{"formula": "B₂PN", "case": "2D sheet, biaxially strained in plane by -3%", "xc": "PBEsol", "lowest zone-centre optic mode frequency (negative when imaginary) [cm-1]": -105.2}